Computed values

B1WC run on LaCuOTe in P4/nmm finished: theoretical E_gap = 2.25 eV [measured: band gap = 2.3 eV (ZrCuSiAs type, direct)]
optB88-vdW run on MgHfSiO5 in Cc finished: theoretical E_gap = 4.53 eV
PBEsol+DMFT run on Mn2RuAl2Ga in I4mm finished: theoretical E_gap = 0.00 eV
DD-r²SCANH run on CdZn3SeTe2S in Pm finished: theoretical E_gap = 1.69 eV
r²SCAN+rVV10 run on Pb3SrTa2O9 in P63/m finished: theoretical E_gap = 2.99 eV
DFT (LDA) run on 3R-WS2, strained +4.5% in shear between [1-100] and [11-20] finished: theoretical E_gap = 0.95 eV [measured: unstrained WS2 (3R, R3m): optical gap = 2.07 eV]
HSE06+D3(BJ) run on AgC2SeSO6F6 in P1 finished: theoretical E_gap = 0.00 eV
PBE0 run on Sc2InGaN4 in Amm2 finished: theoretical E_gap = 3.29 eV